Computed values

compound	symmetry	system	method	remark	result
HfO2	Pca21	C on O's site next to C on O's site, charge +4, at a 4-fold site of O, C1 symmetry	HSE06 at r²SCAN's lattice	-	length of the defect's C-C bond 1.345 Å
clean Rh(111) surface	-	C atom (in C5H4; bonded to 2 C, and to 3 Rh of the surface) of the adsorbed product of the step C5H5* → C5H4* + H* (earlier: Cp is adsorbed alone), 1.01 nm⁻² coverage	r²SCAN+rVV10	the product may have lower forms	interatomic distance between bonded C atoms 1.47 Å; closest C–Rh contact distance to the surface 2.03 Å; d_max(C–Rh) to the surface 2.37 Å; height above the topmost non-hydrogen atom of the adsorbate-free surface 1.7 Å